Simulation summary

crystal & symmetry & case & method & result \\
\hline
As2Cl6O & P-1, triclinic & - & r2SCAN+rVV10 & density 2.71 g/cm³; energy above competing phases 14 meV/atom; cohesive energy 2.73 eV/atom \\
CsTcBr3 (cesium technetium bromide) & Pm-3m, cubic & - & HSE06 hybrid DFT & calculated band gap 2.7 eV \\
FeI3 & P-31m & - & r2SCAN+rVV10 & net moment 0.0 μB per atom \\
TiPO3F3 & P2_1/m, monoclinic & no spin & r2SCAN+rVV10 & energy of formation -3.1 eV per atom \\
LaTiTaO6 (lanthanum titanium tantalum oxide) & Cc, monoclinic & - & HSE06 hybrid DFT & calculated least direct gap 5.31 eV \\
TlPdCl3 (thallium palladium chloride) & Cmcm, orthorhombic & - & r2SCAN+rVV10 & energy of formation -0.9 eV per atom \\
Sr2Lu2O5 (strontium lutetium oxide) & P2_1/m, monoclinic & - & r2SCAN meta-GGA & density 7.52 g/cm³; energy above competing phases 48 meV/atom; cohesive energy 6.38 eV/atom \\
FeRuO4 (iron ruthenium oxide) & P2/c, monoclinic & - & r2SCAN meta-GGA & largest atomic moment 3.65 μB; magnetisation 0.38 T; size of the spin polarisation at Fermi level 17 %; lead of parallel spins over the best other order 20 meV per magnetic atom \\